{"compound": "Fm-3m Rh(110) on P-3m1 Ni2In3(0001), fit 2", "method": "r2SCAN+rVV10", "work of separation W_sep [J/m2]": 3.89, "shortest film–substrate distance [Å]": 2.55, "ΔΦ (Rh relative to Ni2In3) [eV]": 0.161}
{"compound": "CoSn (10-10) (P6/mmm) on a Ru2Si (001) (Pnma) substrate, lattice match 2", "method": "r2SCAN+rVV10", "work of separation W_sep [J/m2]": 3.22, "shortest film–substrate distance [Å]": 2.16, "ΔΦ (CoSn relative to Ru2Si) [eV]": -0.286}
{"compound": "Pt (110) (Fm-3m) on a FeB (210) (Pnma) substrate, lattice match 3", "method": "r2SCAN+rVV10", "work of separation W_sep [J/m2]": 4.13, "shortest film–substrate distance [Å]": 2.09, "ΔΦ (Pt relative to FeB) [eV]": 0.337}
{"compound": "Pmc21 ScAlN2(010) [wurtzite (10-10)] on P4/nmm CaHCl(001)", "method": "r2SCAN+rVV10", "work of separation W_sep [J/m2]": 0.444, "shortest film–substrate distance [Å]": 2.69, "interface dipole (ID) [eV]": 0.309}